Simulation summary

According to OFR2, aluminum-site tantalum (6-fold site) in trigonal Cu₂Al₃ (space group P3̄m1) (1 out of 27) (remark: doubtful: it includes the strain energy of another functional's geometry) has a substitution energy of 2.0 eV.

At the r2SCAN level, tungsten-site molybdenum in cubic WN₂ (space group Fd3̄m) (1 out of 8) (remark: doubtful) shows a substitution energy of 0.6 eV.

According to r2SCAN, P substituting for Se (next to 1 Mg and 3 Zn) in MgZnSe2 (space group P3m1) (1 in 18) has a substitution energy of 2.6 eV.

At the r2SCAN level, silver-site copper in orthorhombic AgS₂ (space group Fmmm) (1 out of 10) (remark: doubtful: it includes the strain energy of another functional's geometry) shows a substitution energy of -0.2 eV.

According to WC, Pb substituting for Nb (12-fold site) in Nb5Te4 (space group I4/m) (1 in 15) (remark: doubtful: it includes the strain energy of another functional's geometry) has a substitution energy of 2.6 eV.

At the PET-OMat-S (machine-learned potential) level, carbon-site silicon (site 2 of 3) in monoclinic Zr₇C₃N₄ (space group Cm) (1 out of 9) shows a substitution energy of 3.0 eV.

According to r2SCAN, Cs substituting for Rb in Rb4KF5 (space group I4/m) (1 in 12) has a substitution energy of 0.1 eV.

At the mBEEF level, calcium-site hafnium in hexagonal CaAu₂Al (space group P6₃/mmc) (1 out of 8) shows a substitution energy of 1.1 eV.

According to r2SCAN, silver-site gold (site 3 of 3) in tetragonal Ag₃Cu (space group P4/nmm) (1 out of 24) has a substitution energy of -0.3 eV.

At the r2SCAN level, rhodium-site gold in hexagonal TiRh₃ (space group P6₃/mmc) (1 out of 18) shows a substitution energy of 0.4 eV.

At the r2SCAN level, rhodium-site silver in C15 LaRh₂ (1 out of 16) shows a substitution energy of 0.8 eV.

According to vdW-DF2, phosphorus-site selenium (9-fold site) in hexagonal Mn₃Ru₃ZnP₄ (space group P6̄m2) (1 out of 12) (remark: doubtful: it includes the strain energy of another functional's geometry) has a substitution energy of 1.8 eV.

According to r2SCAN, germanium-site aluminum (site 1 of 2) in monoclinic Hf₃Ge₃N₈ (space group C2) (1 out of 6) has a substitution energy of -1.4 eV.

According to AM05, germanium-site indium (site 2 of 3) in monoclinic ordered Sn₀.₄Ge₀.₆ (space group C2/m) (1 out of 18) (remark: doubtful: it includes the strain energy of another functional's geometry) has a substitution energy of 0.1 eV.

At the r2SCAN+rVV10 level, As substituting for C (5-fold site) in rhombohedral Al4C3 (space group R-3m) (1 in 27) shows a substitution energy of 3.1 eV.

At the HSE06 level, cobalt-site nickel in hexagonal Ta₉Co₂S₆ (space group P6̄2m) (1 out of 4) shows a substitution energy of -0.7 eV.